Computed values

We ran r2SCAN on NbF (Cmmm) and found that its magnetic moment per atom is 0.0 μB/atom.
When RhVS3 (R3m) is calculated with r²SCAN+rVV10, the mass density is 4.86 g cm⁻³, the energy above the lowest-energy combination of other phases is 48 meV atom⁻¹ and the cohesive energy per atom is 4.90 eV per atom.
When HfAgSn2 (I4/mmm) is calculated with r2SCAN, the cell volume per atom is 21 Å³/atom.
When Sc4Co2Pd5Sn4 (P-42m) (double counting: fixed, bands: r2scan, kelvin: 600) is calculated with r²SCAN+DMFT at 600 K with a fixed double counting, the percentage of magnetic-ion-derived states at the poorer edge of the DMFT gap Eg, reported as 0 if Eg is zero or set by a wide band is 0.00 %.